Relaxed structures from a DFT study of N on O's site near the interface of amorphous Al2O3 on amorphous InGa3Zn2O8

They can include metastable forms and reference structures, such as a clean host or a free molecule. Learned potentials proposed many of the starting structures, and made any amorphous part.

A periodic cell (Al104Ga60In20NO315Zn40, net moment 1 μB), relaxed in HSE06:
540
Lattice="11 11 0 -11 11 0 0 0 25.3497" pbc="T T T"
Ga -2.63 3.945 0.221
O -3.131 9.353 0.191
O 7.863 9.355 0.218
Ga -2.626 14.949 0.22
O 0.276 9.889 0.26
O 0.274 20.894 0.275
In 2.532 3.899 0.394
In 2.528 14.887 0.401
O -5.405 7.191 0.678
O 5.596 7.195 0.683
Zn -3.453 11.291 0.689
Zn 7.528 11.292 0.694
Zn -7.423 11.68 0.662
Zn 3.591 11.659 0.661
Ga -1.421 9.072 0.913
Ga -5.46 16.243 0.932
Ga 5.542 16.24 0.939
Ga -1.419 20.07 0.918
Ga 3.449 7.339 0.983
Ga 3.451 18.33 0.97
O -2.057 5.497 1.148
O 3.684 5.463 1.124
O -2.042 16.507 1.107
O 3.686 16.458 1.113
In -0.021 6.19 1.242
O 1.518 7.714 1.176
O -5.225 14.183 1.184
O 5.802 14.179 1.192
In -0.012 17.184 1.235
O 1.519 18.713 1.169
O -2.017 2.867 1.595
O -2.026 13.864 1.579
Zn -0.076 13.866 1.635
O 0.332 0.984 1.735
Zn -0.067 2.873 1.657
O -7.729 10.129 1.746
O 3.286 10.093 1.733
O 0.345 11.978 1.702
O -8.064 13.298 1.656
O 2.986 13.285 1.651
Zn -9.569 9.681 1.889
Zn 1.429 9.709 1.881
O -2.03 10.514 2.12
O 8.978 10.526 2.144
O 6.29 11.337 2.201
O -4.704 11.352 2.182
O 0.729 4.482 2.349
O -1.124 7.799 2.325
O 0.754 15.464 2.321
O -1.134 18.785 2.309
Ga -4.937 13.098 2.597
Ga 6.072 13.089 2.605
O -7.068 7.822 2.744
Zn -2.713 17.344 2.747
O -5.006 5.527 2.771
Zn -2.702 6.431 2.767
O 3.945 7.8 2.765
O -5.013 16.514 2.767
O -3.765 8.017 3.08
O 7.266 7.964 3.117
Ga -0.736 11.398 3.092
Ga 10.285 11.375 3.135
Zn -2.32 3.703 3.263
Ga -5.391 7.297 3.329
Ga 5.623 7.277 3.352
Ga 3.858 9.864 3.447
Ga -8.19 13.004 3.441
Ga 2.859 13.012 3.437
Zn -2.199 14.526 3.366
Ga -7.162 9.884 3.455
In -3.718 10.018 3.484
In 7.299 9.979 3.471
O 0.37 9.857 3.588
O 0.361 20.822 3.597
O -6.368 13.514 3.814
O 4.682 13.536 3.841
Zn -6.262 15.543 3.832
O 0.925 6.732 3.888
O 7.306 13.452 3.924
Zn 4.779 15.574 3.881
O 0.921 17.714 3.871
Ga -0.317 19.065 3.945
Ga -0.299 8.102 3.963
O -3.773 13.435 3.985
Ga 1.252 4.824 4.081
O -8.168 11.348 4.139
O 2.89 11.35 4.122
Ga 1.286 15.778 4.059
O -1.103 12.852 4.152
O -0.978 1.819 4.296
O -2.316 5.257 4.309
Zn 2.771 7.144 4.27
O -2.295 16.189 4.293
Zn 2.772 18.143 4.256
O 5.427 9.708 4.38
O -5.595 9.764 4.386
O 1.768 2.966 4.565
O 1.848 13.985 4.553
O 3.132 16.249 4.635
O 3.106 5.228 4.661
O -8.052 8.906 5.013
O 2.956 8.908 5.011
O -2.373 10.639 4.975
O 8.622 10.67 4.956
Zn -9.42 10.314 5.126
Zn 1.603 10.354 5.109
O -5.827 7.231 5.158
O 5.189 7.19 5.191
Ga -2.654 12.492 5.217
Ga 8.31 12.52 5.198
Ga -5.482 13.431 5.499
O -5.154 15.254 5.542
O -0.949 8.04 5.649
Ga 5.474 13.457 5.556
O 5.901 15.256 5.61
O -1.013 19.008 5.625
O 0.527 4.697 5.827
O 0.626 15.782 5.827
Zn -0.318 2.92 5.878
Ga -6.397 8.843 5.962
Ga 4.604 8.817 5.964
O -4.362 12.112 6.096
O 6.64 12.158 6.097
In -3.261 16.058 6.137
In -3.205 4.989 6.21
Zn 4.757 5.771 6.353
Zn 4.788 16.853 6.388
O -2.255 2.851 6.499
In 2.435 3.829 6.503
O -2.382 13.82 6.545
In 2.443 14.83 6.493
Zn -0.246 6.346 6.595
Zn -0.633 14.579 6.623
Zn -0.198 17.432 6.551
In -1.896 9.566 6.734
In 9.152 9.617 6.723
O 0.632 10.327 6.73
O -6.928 13.449 6.704
O 4.041 13.419 6.731
O 0.571 21.278 6.723
O -6.47 10.428 6.993
O 4.538 10.417 6.974
O -3.909 9.169 7.259
O 7.138 9.214 7.266
Ga -4.698 10.814 7.374
Ga 6.297 10.824 7.351
O -1.576 16.311 7.373
O 0.95 2.474 7.459
O -1.81 5.716 7.465
O 1.332 7.083 7.476
O 1.353 18.084 7.519
O -4.702 6.008 7.639
O 0.902 13.614 7.587
N -4.58 17.031 7.597
O 3.605 5.089 7.73
Zn 1.413 11.73 7.742
O 3.638 16.061 7.727
O -6.785 8.042 7.786
O 4.244 8.023 7.761
Ga 0.876 8.778 7.798
Zn -9.526 11.601 7.792
Ga 0.869 19.762 7.844
O -2.146 11.264 8.126
O 8.92 11.286 8.125
Ga -6.569 12.924 8.414
Ga 4.417 12.899 8.447
O -0.871 8.849 8.482
In -3.012 13.226 8.545
In 8.041 13.221 8.49
O -0.893 19.784 8.462
Ga 3.862 9.758 8.642
Zn 2.864 6.729 8.709
Ga -7.135 9.774 8.667
O -4.893 12.167 8.702
O 6.111 12.155 8.688
Zn 2.907 17.678 8.713
In -4.827 7.812 8.776
In 6.21 7.846 8.789
O 3.095 11.72 8.83
O -7.856 11.745 8.871
Ga 5.431 15.818 8.92
Ga -5.631 15.855 8.911
O -3.885 3.991 9.049
O 2.076 9.422 8.985
O -8.956 9.54 8.959
O -3.896 15.088 9.031
Ga 0.368 2.755 9.231
Zn -2.228 5.145 9.24
Zn -2.189 16.162 9.232
Ga 0.385 13.755 9.403
O -1.352 3.228 9.55
O -5.526 9.693 9.639
O 5.467 9.692 9.636
O -1.371 14.216 9.575
O -6.521 14.299 9.632
O 0.273 0.894 9.736
O 4.485 14.274 9.653
Ga -1.427 10.963 9.83
Ga 9.599 10.993 9.849
O 0.253 11.874 9.759
O 1.604 3.959 9.867
Ga -1.497 7.914 9.927
O 1.632 14.986 9.935
O -6.144 6.282 9.955
O 4.839 6.317 9.954
O -3.212 7.291 9.959
O -3.172 18.253 9.962
Ga -1.475 18.923 9.966
Zn 1.941 11.006 10.341
O -0.86 17.244 10.318
O -0.917 6.245 10.368
Zn -9.035 11.074 10.386
Zn -4.733 11.236 10.58
Zn 6.278 11.254 10.562
O -2.813 12.038 10.592
O 8.202 12.038 10.59
O 2.142 6.892 10.679
O 2.177 17.919 10.687
Ga 3.087 3.347 10.834
Ga 3.114 14.34 10.869
O -1.237 9.482 11.003
O -1.203 20.495 11.003
In 0.73 5.403 11.218
In 0.764 16.433 11.239
O -7.993 9.815 11.37
O 2.993 9.803 11.377
O 2.444 12.737 11.512
O -8.544 12.755 11.534
In -1.844 2.625 11.696
Zn -3.186 6.321 11.748
In -1.858 13.608 11.721
Ga 4.4 6.38 11.754
Zn -3.203 17.308 11.757
Ga 4.406 17.382 11.755
Ga 2.199 8.287 11.921
Ga 2.218 19.307 11.94
O 3.583 4.656 12.045
O -0.019 3.557 12.084
O -5.676 12.033 12.087
O 5.326 12.033 12.077
O -0.028 14.557 12.066
O 3.588 15.664 12.067
O -2.814 4.467 12.154
O -2.82 15.463 12.159
O -4.946 6.935 12.399
O 6.049 6.94 12.397
Zn -7.308 11.159 12.576
Zn 3.686 11.158 12.552
O -0.701 1.066 12.817
Ga 1.076 1.539 12.806
O -0.702 12.068 12.829
Ga 1.082 12.521 12.806
Ga -1.154 9.097 12.86
Ga -1.145 20.109 12.867
O 3.488 7.466 13.007
O -2.514 7.846 12.974
O 0.621 8.325 12.999
O 3.5 18.474 13.018
O -2.512 18.861 12.951
O 0.626 19.323 13.002
O 0.678 5.65 13.317
O 0.667 16.648 13.324
Ga -4.801 12.86 13.433
Ga 6.206 12.856 13.426
Ga -4.273 8.245 13.548
Ga 6.73 8.251 13.544
O -9.026 11.06 13.531
O 1.981 11.057 13.534
O -2.96 13.107 13.633
O 8.047 13.109 13.626
O -4.995 14.667 13.716
O 6.012 14.663 13.711
Al -3.165 4.098 13.845
Zn 4.132 4.146 13.784
O -4.436 10.038 13.799
O 6.568 10.043 13.797
Al 0.147 15.057 13.839
Zn 4.148 15.151 13.798
Al 0.154 4.069 13.852
Al -3.169 15.097 13.852
O 1.373 2.798 14.05
O 1.371 13.794 14.041
Al 0.727 7.071 14.292
Al 0.722 18.07 14.3
O -1.278 10.022 14.446
O 9.724 10.03 14.45
O -1.459 4.035 14.605
Ga -1.54 11.941 14.591
Ga 9.456 11.951 14.582
O -1.46 15.024 14.602
O -3.491 5.612 14.808
Al 3.76 7.506 14.841
O -3.487 16.617 14.805
Al -7.239 7.508 14.855
O 4.22 5.712 15.035
O 4.22 16.713 15.046
O -5.207 7.616 15.111
O 5.792 7.617 15.104
O -7.59 9.315 15.111
O 3.41 9.308 15.11
O -5.467 12.36 15.138
O 5.534 12.362 15.133
Al -8.956 10.482 15.166
Al 2.047 10.478 15.167
O 2.112 6.82 15.295
O -0.649 7.289 15.335
Al -4.505 10.842 15.335
Al 6.495 10.844 15.334
O 2.109 17.817 15.296
O -0.655 18.293 15.338
O 3.327 3.44 15.522
O 3.326 14.437 15.522
Al -5.104 5.798 15.646
Al -5.105 16.797 15.64
Al -2.207 6.5 15.739
Al 1.511 2.522 15.825
Al 1.513 13.519 15.82
Al -2.214 17.505 15.751
O -0.43 1.917 15.878
O 0.854 4.302 15.887
Al 2.557 5.139 15.868
Al -1.014 9 15.949
O -2.912 11.38 15.918
O 8.087 11.383 15.916
O -0.427 12.912 15.88
O 0.853 15.296 15.887
Al 2.555 16.136 15.869
O 0.713 9.661 16.044
Al -1.017 20.006 15.957
O 0.714 20.66 16.044
O -2.693 8.222 16.107
O -8.666 11.968 16.057
O 2.336 11.965 16.056
O -2.699 19.23 16.104
Al -6.17 13.708 16.179
Al 4.831 13.706 16.179
Al -1.134 3.576 16.386
Al -1.129 14.573 16.384
O -5.219 9.802 16.538
O 5.779 9.803 16.535
O -5.136 15.135 16.497
O 5.863 15.133 16.499
Al -4.36 8.219 16.753
Al 6.633 8.22 16.751
Al -6.884 9.363 16.756
Al 4.115 9.357 16.754
O -1.948 5.193 16.94
O -1.945 16.189 16.938
O -2.832 2.882 16.964
O -6.904 7.647 17.012
O 4.109 7.644 17.02
O -2.83 13.88 16.962
O -4.252 6.38 17.189
O -4.244 17.381 17.18
Al -3.613 4.43 17.369
Al -3.611 15.427 17.367
Al -2.947 12.219 17.482
Al 8.053 12.221 17.48
O 2.655 5.306 17.613
O -8.047 10.208 17.645
O 2.954 10.205 17.643
O 2.653 16.305 17.612
O -6.601 12.954 17.671
O 4.4 12.952 17.671
O 1.636 2.581 17.773
Al 1.207 9.631 17.776
O 1.638 13.579 17.773
Al 1.208 20.633 17.776
Al -8.228 12.039 17.917
Al 2.774 12.036 17.916
Al 2.937 6.977 18.15
O -0.718 9.13 18.109
Al 2.933 17.977 18.148
O -0.723 20.131 18.104
O -0.58 3.488 18.196
O 1.486 7.967 18.238
O -0.578 14.486 18.197
O 1.482 18.968 18.24
Al 1.276 4.347 18.342
O -4.369 11.622 18.338
O 6.631 11.621 18.336
Al 1.277 15.345 18.342
Al 0.022 1.821 18.53
O -4.067 8.537 18.482
O 6.93 8.536 18.479
O -1.535 11.834 18.475
O 9.462 11.835 18.476
Al 0.025 12.819 18.529
O 0.214 5.746 18.593
O -10.013 11.227 18.578
O 0.991 11.226 18.58
O 0.215 16.744 18.596
Al -3.657 6.837 18.944
Al -3.658 17.836 18.94
Al -1.44 5.075 18.954
Al -0.157 7.45 18.96
Al -1.44 16.073 18.954
Al -0.159 18.448 18.96
O -3.395 4.791 19.089
O -1.911 6.877 19.088
O -3.396 15.79 19.087
O -1.912 17.876 19.082
Al -5.768 12.555 19.214
Al 5.234 12.555 19.215
Al -1.439 10.27 19.338
Al 9.56 10.27 19.336
Al -4.53 10.061 19.406
Al 6.471 10.062 19.401
O -6.2 9.364 19.624
O 4.805 9.363 19.631
O -7.512 11.942 19.667
O 3.492 11.94 19.668
O 3.553 6.8 19.773
O 3.556 17.799 19.769
O 1.97 4.257 20.07
O -4.948 6.441 20.098
O 6.051 6.44 20.094
O -4.94 13.91 20.133
O 6.062 13.912 20.132
O 1.977 15.255 20.067
O 0.571 1.912 20.242
O -2.93 10.108 20.216
O 8.068 10.1 20.215
O 0.574 12.91 20.243
Al -9.918 11.165 20.469
Al 1.084 11.163 20.471
Al -4.764 15.698 20.526
Al 6.237 15.7 20.526
Al -6.003 7.842 20.615
Al 4.998 7.84 20.62
O -8.812 9.75 20.583
O 2.192 9.749 20.587
O -5.196 11.463 20.622
O 5.812 11.466 20.624
O -1.12 4.707 20.675
O 0.281 7.504 20.677
Al -7.135 10.471 20.666
Al 3.868 10.471 20.668
O -1.124 15.709 20.675
O 0.274 18.504 20.679
Al 3.034 5.5 20.82
O -0.46 10.335 20.766
Al 3.037 16.5 20.818
O -0.462 21.336 20.765
Al 1.396 3.042 21.245
Al 1.404 14.042 21.241
O 4.457 4.595 21.382
O 4.458 15.593 21.386
Al 0.137 5.834 21.53
Al 1.819 8.156 21.528
O -4.652 8.628 21.549
Al -4.332 12.812 21.481
Al 6.672 12.818 21.479
Al 0.138 16.831 21.532
Al 1.817 19.158 21.525
O 6.348 8.618 21.56
O 1.893 6.257 21.924
O -7.316 8.215 21.865
O 3.685 8.211 21.871
Al -3.29 9.59 21.876
Al 7.712 9.582 21.875
O 1.895 17.261 21.917
O -3.724 4.877 22.029
O -2.658 13.352 21.966
O 8.346 13.35 21.975
O -3.725 15.879 22.028
Al -2.035 4.223 22.145
Al -2.04 15.217 22.14
O -9.904 11.414 22.262
O 1.1 11.411 22.265
O 2.775 13.45 22.25
O -8.23 13.453 22.252
O 0.501 3.988 22.396
O 0.511 14.995 22.386
O -7.001 10.937 22.47
O 4.006 10.936 22.47
Al -0.28 10.182 22.582
Al -0.28 21.183 22.581
O -1.809 9.062 22.705
Al -6.777 14.383 22.651
Al 4.226 14.381 22.655
O -1.807 20.059 22.703
O -1.13 6.04 22.759
O -3.803 11.112 22.83
O 7.203 11.103 22.836
O -5.291 13.446 22.839
O 5.713 13.443 22.842
O -1.127 17.033 22.766
O 0.907 8.833 23.031
Al -8.434 11.824 23.034
Al 2.572 11.823 23.032
O 0.91 19.838 23.029
Al -4.347 5.772 23.432
O -5.912 6.408 23.393
O 5.088 6.405 23.4
Al -4.345 16.774 23.432
Al -1.67 7.48 23.537
Al -6.709 7.923 23.465
Al 4.291 7.919 23.471
Al -5.536 10.819 23.501
Al 5.47 10.815 23.501
Al -2.467 12.375 23.459
Al 8.53 12.36 23.46
Al -1.667 18.478 23.537
O -1.679 3.783 23.941
O -0.969 11.48 23.858
O 10.03 11.473 23.864
O -1.675 14.761 23.932
O -3.343 7.116 24.012
O -3.342 18.122 24.014
Al 0.086 3.966 24.068
O -5.532 9.153 24.108
O 5.469 9.152 24.113
Al 0.091 14.972 24.058
O -6.887 14.488 24.408
O 4.117 14.478 24.413
O 2.966 8.024 24.629
O 2.966 19.029 24.624
O -8.856 11.548 24.683
O 2.158 11.54 24.681
O -4.303 4.597 24.824
Al 1.132 8.391 24.775
Al -5.235 13.582 24.762
Al 5.77 13.582 24.766
O -4.299 15.599 24.824
Al 1.131 19.395 24.772
O -5.842 11.86 24.889
O 5.181 11.851 24.897
O -3.426 12.896 24.856
O 7.586 12.899 24.863
O 0.968 5.145 25.015
O -0.655 7.698 24.98
Al -4.351 8.195 25.034
Al 6.65 8.195 25.039
O 0.576 13.592 25.046
O 0.975 16.15 25.004
O -0.651 18.709 24.974
O 0.553 2.588 25.064
Al 0.437 0.748 25.218
Al 0.446 11.747 25.199
